Computed values

formula; symmetry; case; method; remark; Cl 2p XPS chemical shift vs. Cl on the O site (q = +1) [eV]; initial-state component of the Cl 2p XPS chemical shift, referenced to chlorine substituting for oxygen in the +1 charge state [eV]; final-state contribution to the Cl 2p core-level shift relative to Cl on the O site in charge state +1 [eV]
monoclinic ZrO2; No. 14; Cl dopant on an O site paired with a vacant Zr site (Cl_O–Va_Zr), charge -3, on the O site with 3 Zr at 2.05 to 2.16 Å, atom: Cl with 2 Zr at 2.50 to 2.59 Å and 9 O at 2.74 to 3.15 Å, part of the defect; r²SCAN ΔSCF; such values missed their lab check, which had only other elements; -1.72; -1.68; -0.04